Calculated properties

PtCoNaO4 (space group P4122) was studied in HSE06 hybrid DFT, where its theoretical band gap equals 3.7 eV.

Cu2CaKSb2 (space group P-3m1) was studied in r²SCAN+rVV10, where its formation energy equals -0.5 eV/atom.

Within r2SCAN meta-GGA, TiHf2GeO8 (space group I-42m) is found to have a formation energy of -3.1 eV/atom.

GaCsSe2-mC64 was studied in r²SCAN+rVV10, where its formation energy equals -1.2 eV/atom.

Within PBE0, SrGe2O5 (space group P-1) is found to have a net magnetic moment of 0.0 μB/atom.

Within r2SCAN meta-GGA, ZrPb6O8 (space group P21/c) is found to have a theoretical least direct gap of 2.24 eV.

The (0001) face of Hf3CN (space group R-3) was studied in r2SCAN meta-GGA, where its work function equals 4.2 eV.

Within r2SCAN meta-GGA, RuAsP (space group Pmn21) is found to have a volume of 16 Å³/atom.

Be4Cu3Pd (space group I4/mmm) was studied in r2SCAN meta-GGA, where its bulk modulus equals 161 GPa.

Within r²SCAN+U+rVV10, NiGeO3 (space group R-3) is found to have a density of 6.23 g/cm³ and an energy above competing phases of 24 meV/atom.

NbZrN (space group P4/nmm) was studied in DFT (PBEsol), where its logarithmic mean energy of the phonons that couple equals 19.1 meV, its London penetration depth without defects equals 52 nm, its coherence length without defects equals 62 nm, its spread of the superconducting gap over the Fermi surface equals 45 % and its product of λ and the phonons' mean square energy equals 457 meV².

Within HSE06 hybrid DFT, β-silver gallate is found to have a formation energy of -1.2 eV/atom.